| Crystal | Space group | Functional | Mean atomic volume [Å³/atom] |
|---|---|---|---|
| MgBe₇S₅Se₃ | P3m1 | PET-OMat-S+D3(BJ) (machine-learned potential) | 16 |